First-principles data

Formula, Space group, Case, Method, Remark, Result
MgY2Co2, Immm, P = 1.5 GPa, HISS, doubtful: it relaxed to a cell whose proportions differ from the given one's by over 8%, D(E) averaged from about 0.2 eV below to about 0.2 eV above EF 0.387 states/eV per atom
Sr2IrRuFe2Ge4, C222, -, HSEsol, -, D(E) averaged from about 0.2 eV below to about 0.2 eV above EF 0.329 states/eV per atom; spin polarisation in the vicinity of the Fermi level 23.40 %; maximum atom-resolved spin moment 3.141 μB
Co3CuAl2, P4mm, (001)-plane biaxial strain: +3%, LDA, -, D(E) averaged from about 0.2 eV below to about 0.2 eV above EF 0.799 states/eV per atom; spin polarisation in the vicinity of the Fermi level -33.43 %; maximum atom-resolved spin moment 1.258 μB
Pt7Ni2, P-31m, -, vdW-DF-cx, -, D(E) averaged from about 0.2 eV below to about 0.2 eV above EF 1.639 states/eV per atom; spin polarisation in the vicinity of the Fermi level -40.66 %; maximum atom-resolved spin moment 0.866 μB
Ti2N (dititanium nitride), R-3m, P = 8 GPa, HSE06, -, D(E) averaged from about 0.2 eV below to about 0.2 eV above EF 0.566 states/eV per atom; mean carrier speed at the Fermi energy 4.354 10⁵ m/s
Ba2Cu3P, Pmm2, -, r2SCAN+rVV10, -, D(E) averaged from about 0.2 eV below to about 0.2 eV above EF 0.412 states/eV per atom
InPbTe, R-3m, on the lattice of InGeTe, LDA, -, D(E) averaged from about 0.2 eV below to about 0.2 eV above EF 0.197 states/eV per atom
YFe2Si2, I4/mmm, -, LDA, -, D(E) averaged from about 0.2 eV below to about 0.2 eV above EF 0.888 states/eV per atom